{"formula": "clean Mo(110)", "case": "band of the antisymmetric deformation of CH3 bonded to Al and Mo (the higher in wavenumber of 2 such; one mode per cell) at the reacting site after the step AlHMe2 → AlMe2* + H*, A_cell = 1.1 nm²", "xc": "r²SCAN+rVV10", "remark": "not checked against measurements; the product may have lower forms", "infrared intensity I_⊥ (per cell, field perpendicular to the surface plane) [km/mol]": 2.1}
{"formula": "a-SiO₂ terminated by OH at an areal density of 4.1 nm⁻²", "case": "band of the antisymmetric C-H stretch of CH3 bonded to O (2 modes per cell) at the reacting site after the step O-H* + SiMe3(OMe) → O-SiMe2(OMe)* + CH4, A_cell = 1.5 nm²", "xc": "r²SCAN+rVV10", "remark": "not checked against measurements; one small patch, and a learned potential made the glass; the product may have lower forms", "infrared intensity I_⊥ (per cell, field perpendicular to the surface plane) [km/mol]": 8.1}
{"formula": "a-InGaZnO₄ terminated by OH at an areal density of 6.9 nm⁻²", "case": "band of the bend of OH bonded to Ga (the higher in wavenumber of 2 such; one mode per cell) at the reacting site after the step O-H* + O-AlMe2* → (O)2AlMe* + CH4 (earlier: AlMe3 monomer binds at O-H and loses Me as CH4), A_cell = 1.2 nm²", "xc": "GGA-PBEsol", "remark": "not checked against measurements; one small patch, and a learned potential made the glass; another conformer than in r2SCAN+rVV10; the product may have lower forms; rough, from few k-points", "IR intensity per cell summed over both in-plane directions [km/mol]": 110}
{"formula": "hydroxylated α-Al2O3(0001), with 15.3 bridging OH per nm²", "case": "band of the bend of OH bonded to two Al and Ru (mixed with the bend of OH bonded to two Al; the highest in wavenumber of 3 such; one mode per cell) at the reacting site after the step O-H* + RuCp2 → O-Ru(C5H5)* + CpH, 1.4 nm² cell", "xc": "rev-vdW-DF2", "remark": "not checked against measurements; the product may have lower forms", "infrared intensity I_⊥ (per cell, field perpendicular to the surface plane) [km/mol]": 4.6}
{"formula": "H-terminated Si(100)-(2×1) (one H per dimer atom)", "case": "band of the rock of CH2 bonded to C and N (mixed with the rock of CH3 bonded to C; 6 modes per cell) at the reacting site after the step Si-H* + Hf(NEt2)4 → Si-Hf(NEt2)3* + HNEt2, A_cell = 1.2 nm²", "xc": "r²SCAN+rVV10", "remark": "not checked against measurements; the product may have lower forms", "infrared intensity I_⊥ (per cell, field perpendicular to the surface plane) [km/mol]": 1.8}
{"formula": "clean Ru(0001)", "case": "band of the symmetric N-C stretch of CH3 bonded to N (one mode per cell) at the reacting site before the step SiMe3* → SiMe2* + Me* (earlier: SiMe3(NMe2) dissociates at its bond to NMe2), A_cell = 1.0 nm²", "xc": "rev-vdW-DF2", "remark": "not checked against measurements", "infrared intensity I_⊥ (per cell, field perpendicular to the surface plane) [km/mol]": 3.9}
{"formula": "hydroxyl-terminated monoclinic HfO₂(1̄11) with 2.3 terminal and 2.3 bridged OH per nm²", "case": "band of the Hf-Cl stretch of Cl bonded to Hf (2 modes per cell) at the reacting site after the step O-HfCl3* + H2O → O-HfCl2(OH)* + HCl (earlier: HfCl4 binds at O-H and loses Cl as HCl), A_cell = 1.3 nm²", "xc": "GGA-PBEsol", "remark": "not checked against measurements; the product may have lower forms; less sure, as it couples to atoms that were held", "infrared intensity I_⊥ (per cell, field perpendicular to the surface plane) [km/mol]": 17}
{"formula": "β-Si₃N₄(0001) covered with OH (6.0 nm⁻²) and NH (6.0 nm⁻²)", "case": "band of the Si-O stretch of O bonded to Hf and Si (mixed with the Hf-O stretch of O bonded to Hf and Si; one mode per cell) at the reacting site after the step O-H* + HfCl4 → O-HfCl3* + HCl, A_cell = 1.5 nm²", "xc": "GGA-PBEsol", "remark": "not checked against measurements; the product may have lower forms", "infrared intensity I_⊥ (per cell, field perpendicular to the surface plane) [km/mol]": 320}
{"formula": "pristine m-ZrO₂(1̄11) surface", "case": "band of the symmetric Si-C stretch of CH3 bonded to Si (one mode per cell) at the reacting site after the step SiMe3(NMe2) → SiMe3* + NMe2*, A_cell = 1.3 nm²", "xc": "r²SCAN+rVV10", "remark": "not checked against measurements; the product may have lower forms", "infrared intensity I_⊥ (per cell, field perpendicular to the surface plane) [km/mol]": 0.3}